Simulation summary

1. Bi3Ga5O12 [No. 230], bismuth-on-gallium antisite (Bi_Ga), 16a position (0, 0, 0), optimal growth conditions for forming this defect: r²SCAN with HSE06 band edges (remark: further charges may be stable) midgap formation energy 1.24 eV
2. ordered Mg0.5Cd0.5Se [No. 115], magnesium-on-cadmium antisite (Mg_Cd), optimal growth conditions for forming the defect: r²SCAN+rVV10 with HSE06 band edges midgap formation energy 0.01 eV
3. fluoborite (Mg3(BO3)F3), promethium on the magnesium site (Pm_Mg), optimal growth conditions for forming the defect: r²SCAN with HSE06 band edges (remark: further charges may be stable) midgap formation energy 0.92 eV
4. SiSe2 (silicon diselenide) [No. 14], selenium-on-silicon antisite (Se_Si), lattice site 4e (0.34, 0.15, 0.72), growth environment where the defect forms most readily: r²SCAN+rVV10 with HSE06 band edges midgap formation energy 1.21 eV
5. ordered Mg0.5Cd0.5Te [No. 115], aluminum on the magnesium site (Al_Mg), optimal growth conditions for forming the defect: r²SCAN+rVV10 with HSE06 band edges midgap formation energy -0.01 eV
6. NaPrO2 [I41/amd], Cl on O's site, in the growth that favours it most: r²SCAN with HSE06 band edges (remark: further charges may be stable) midgap formation energy 0.94 eV
7. tetragonal SrSnO3 [I4/mcm], La on Sr's site, in the growth that favours it most: r²SCAN with HSE06 band edges midgap formation energy -1.31 eV
8. Na2SiO2(OH)2·4H2O [No. 2], promethium on the sodium site (Pm_Na), 2i, frac. coords. 0.13 0.31 0.16, growth conditions minimizing the defect's E_form: r²SCAN+rVV10 with HSE06 band edges (remark: further charges may be stable) midgap formation energy 3.49 eV
9. CsHoCdTe3 [No. 63], hydrogen interstitial (H_i), optimal growth conditions for forming the defect: r²SCAN+rVV10 with HSE06 band edges (remark: further charges may be stable) midgap formation energy 1.83 eV
10. 2H-molybdenum disulphide, cobalt interstitial (Co_i), optimal growth conditions for forming the defect: r²SCAN+rVV10 with HSE06 band edges midgap formation energy 1.16 eV
11. M-YTaO4 [C2/c], F on O's site, site 8f at 0.16 0.29 0.66, in the growth that favours it most: r²SCAN with HSE06 band edges midgap formation energy -0.64 eV
12. AuAlSe2 [No. 72], vacant gold site (Va_Au), optimal growth conditions for forming the defect: r²SCAN+rVV10 with HSE06 band edges midgap formation energy -0.28 eV